Simulation summary

Compound & Space group & System & Method & Remark & Result & expt. \\
\hline
aluminium antimonide (AlSb) & F-43m & - & HSE06+SOC & - & calculated widest gap near the Fermi level 1.630 eV; calculated gap between filled and empty levels 1.630 eV & band gap 1.6 eV (300 K) \\
Pd2Se3 & R-3c & S substituting for Se, 1 in 24 & HSE06 hybrid DFT & - & density of states within about 0.4 eV of the Fermi level 0.424 states/eV per atom & - \\
ScRuNiZn (110) surface & F-43m & 4.3 Å film & HSE06 hybrid DFT & - & calculated band gap 0.00 eV & - \\
Ni3Ge (100) surface & I4/mmm & 9.0 Å film & PET-OMat-S (machine-learned potential) & - & surface energy 1.82 J/m² & - \\
Cs2NaAlF6 & Fm-3m & neutral Al vacancy, 40-atom cell, from the pure elements & SevenNet-0 (machine-learned potential) & - & formation energy 15.18 eV & - \\
HfZrCS & P-6m2 & F substituting for S (next to 6 Hf), 1 in 8 & r2SCAN meta-GGA & - & substitution energy 0.14 eV & - \\
Ge2Te3 & R-3m & (11-20) surface, 10.1 Å film & WC & doubtful: it includes the strain energy of another functional's geometry & surface energy 0.38 J/m² & - \\
Ba2Sn3O8 & C2/m & (110) surface, 11.4 Å film & HSE12 & - & ionization potential 6.21 eV & - \\